Computed values

Task: estimate the HSE06 result for YNiB2 (Amm2, orthorhombic) ([100] axis strained uniaxially by +0.75%).
Answer: lowest zone-center optical phonon frequency (negative if imaginary) 142.6 cm-1